Calculated properties

Within PBEsol, quasi-harmonic to first order, HoAgCdZn (F4̄3m) is found to have an average linear thermal expansion coefficient at 300 K (PBEsol) of 17.2 10⁻⁶/K, an average linear thermal expansion coefficient from 300 to 1000 K calculated with PBEsol of 17.6 10⁻⁶/K, an average Grüneisen parameter at 300 K (PBEsol) of 2.02 and a thermal pressure coefficient αK_T at 300 K (PBEsol) of 4.30 MPa/K.
AuAl₈ (Cmmm) was studied in PBEsol, quasi-harmonic to first order, where its average linear thermal expansion coefficient at 300 K (PBEsol) equals 17.6 10⁻⁶/K, its average linear thermal expansion coefficient from 300 to 1000 K calculated with PBEsol equals 18.7 10⁻⁶/K, its average Grüneisen parameter at 300 K (PBEsol) equals 2.00 and its thermal pressure coefficient αK_T at 300 K (PBEsol) equals 4.49 MPa/K.
Mg₃V₆C₂N₆ (P3̄1m) was studied in PBEsol, quasi-harmonic to first order, where its average linear thermal expansion coefficient at 300 K (PBEsol) equals 7.7 10⁻⁶/K, its average linear thermal expansion coefficient from 300 to 1000 K calculated with PBEsol equals 9.8 10⁻⁶/K, its average Grüneisen parameter at 300 K (PBEsol) equals 1.49 and its thermal pressure coefficient αK_T at 300 K (PBEsol) equals 4.72 MPa/K.
Within PBEsol, quasi-harmonic to first order, LuCoC₂ (Amm2) is found to have an average linear thermal expansion coefficient at 300 K (PBEsol) of 7.2 10⁻⁶/K, an average linear thermal expansion coefficient from 300 to 1000 K calculated with PBEsol of 8.5 10⁻⁶/K, an average Grüneisen parameter at 300 K (PBEsol) of 1.35 and a thermal pressure coefficient αK_T at 300 K (PBEsol) of 3.76 MPa/K.
SmTcPO (P4/nmm) was studied in PBEsol, quasi-harmonic to first order, where its average linear thermal expansion coefficient at 300 K (PBEsol) equals 7.5 10⁻⁶/K, its average linear thermal expansion coefficient from 300 to 1000 K calculated with PBEsol equals 8.3 10⁻⁶/K and its average Grüneisen parameter at 300 K (PBEsol) equals 1.10.
Li₂LaSe₂I (P3̄m1) was studied in PBEsol, quasi-harmonic to first order, where its average linear thermal expansion coefficient at 300 K (PBEsol) equals 32.9 10⁻⁶/K, its average Grüneisen parameter at 300 K (PBEsol) equals 1.97 and its thermal pressure coefficient αK_T at 300 K (PBEsol) equals 3.08 MPa/K.
Within PBEsol, quasi-harmonic to first order, Ti5ZnBi3 (P63/mcm) is found to have an average linear thermal expansion coefficient at 300 K (PBEsol) of 11.8 10⁻⁶/K, an average linear thermal expansion coefficient from 300 to 1000 K calculated with PBEsol of 12.5 10⁻⁶/K, an average Grüneisen parameter at 300 K (PBEsol) of 1.81 and a thermal pressure coefficient αK_T at 300 K (PBEsol) of 3.88 MPa/K.
Within PBEsol, quasi-harmonic to first order, PtO (P42/mmc) is found to have an average linear thermal expansion coefficient at 300 K (PBEsol) of 5.2 10⁻⁶/K, an average linear thermal expansion coefficient from 300 to 1000 K calculated with PBEsol of 6.6 10⁻⁶/K and an average Grüneisen parameter at 300 K (PBEsol) of 1.25.
ZrBeB (I4₁md) was studied in PBEsol, quasi-harmonic to first order, where its average linear thermal expansion coefficient at 300 K (PBEsol) equals 6.5 10⁻⁶/K, its average linear thermal expansion coefficient from 300 to 1000 K calculated with PBEsol equals 8.1 10⁻⁶/K and its average Grüneisen parameter at 300 K (PBEsol) equals 1.30.
Ga₃Al₂SiSb₄ (C2) was studied in PBEsol, quasi-harmonic to first order, where its average linear thermal expansion coefficient at 300 K (PBEsol) equals 5.0 10⁻⁶/K, its average linear thermal expansion coefficient from 300 to 1000 K calculated with PBEsol equals 5.7 10⁻⁶/K, its average Grüneisen parameter at 300 K (PBEsol) equals 0.57 and its thermal pressure coefficient αK_T at 300 K (PBEsol) equals 0.81 MPa/K.
V₅P₃ (P6₃/mcm) was studied in PBEsol, quasi-harmonic to first order, where its average linear thermal expansion coefficient at 300 K (PBEsol) equals 8.0 10⁻⁶/K, its average linear thermal expansion coefficient from 300 to 1000 K calculated with PBEsol equals 9.1 10⁻⁶/K, its average Grüneisen parameter at 300 K (PBEsol) equals 1.72 and its thermal pressure coefficient αK_T at 300 K (PBEsol) equals 5.14 MPa/K.
NbPtSi (Pnma) was studied in PBEsol, quasi-harmonic to first order, where its average linear thermal expansion coefficient at 300 K (PBEsol) equals 7.8 10⁻⁶/K, its average linear thermal expansion coefficient from 300 to 1000 K calculated with PBEsol equals 8.4 10⁻⁶/K, its average Grüneisen parameter at 300 K (PBEsol) equals 2.13 and its thermal pressure coefficient αK_T at 300 K (PBEsol) equals 5.39 MPa/K.